With r2SCAN, we obtain for V5Mo4Au [P4/mmm] a CIELAB lightness L* of 82, a CIE a* of 0.00, a CIE b* of 3 and a CIELAB chroma C* of 3.

With r2SCAN, we obtain for La2Pt6GaSi [Pmmn] a CIELAB lightness L* of 78, a CIE a* of -1, a CIE b* of 4 and a CIELAB chroma C* of 4.

Calculations on BaBiC₂O₆ [C2/c] with r2SCAN yield a CIELAB lightness L* of 65, a CIE a* of -8, a CIE b* of 45 and a CIELAB chroma C* of 46.

With r2SCAN, we obtain for ErTiSi [P4/nmm] a CIELAB lightness L* of 75, a CIE a* of 2, a CIE b* of -4 and a CIELAB chroma C* of 4.

With r2SCAN, we obtain for Al₄ZrSc [F4̄3m] a CIELAB lightness L* of 83, a CIE a* of 0.00, a CIE b* of 4 and a CIELAB chroma C* of 4.

With r2SCAN, we obtain for Cu₂PdLa₈ [C2/m] a CIELAB lightness L* of 86, a CIE a* of -3, a CIE b* of 7 and a CIELAB chroma C* of 8.

Calculations on BiAg₅Mg₆ [Immm] with r2SCAN yield a CIELAB lightness L* of 90, a CIE a* of 0.00, a CIE b* of 3 and a CIELAB chroma C* of 3.

With r2SCAN+rVV10, we obtain for Bi₆IrRh [P1̄] a CIELAB lightness L* of 82, a CIE a* of 0.00, a CIE b* of 2 and a CIELAB chroma C* of 2.

Calculations on SnZnSr [P6₃/mmc] with r2SCAN yield a CIELAB lightness L* of 78, a CIE a* of -1, a CIE b* of 15 and a CIELAB chroma C* of 15.

Calculations on Zn₄Pd₂Ni [I4/mmm] with r2SCAN yield a CIELAB lightness L* of 84, a CIE a* of -2, a CIE b* of 13 and a CIELAB chroma C* of 13.

Calculations on Ir₄HfScSi₂ [Amm2] with r2SCAN yield a CIELAB lightness L* of 75, a CIE a* of -5, a CIE b* of -1 and a CIELAB chroma C* of 5.

Calculations on Au₂Sc₇Te₂ [Imm2] with r2SCAN yield a CIELAB lightness L* of 71, a CIE a* of 3, a CIE b* of 8 and a CIELAB chroma C* of 8.

With r2SCAN, we obtain for Sn₇Y₂La [Cmmm] a CIELAB lightness L* of 85, a CIE a* of -1, a CIE b* of 1 and a CIELAB chroma C* of 1.

With r2SCAN, we obtain for AlNi₃Ge [P1̄] a CIELAB lightness L* of 76, a CIE a* of 1, a CIE b* of 7 and a CIELAB chroma C* of 8.

With r2SCAN, we obtain for Hf2FeIr [P4/mmm] a CIELAB lightness L* of 74, a CIE a* of 3, a CIE b* of 1 and a CIELAB chroma C* of 3.

Calculations on Ni₃Y₃Ge [C2/m] with r2SCAN yield a CIELAB lightness L* of 79, a CIE a* of 1, a CIE b* of 6 and a CIELAB chroma C* of 6.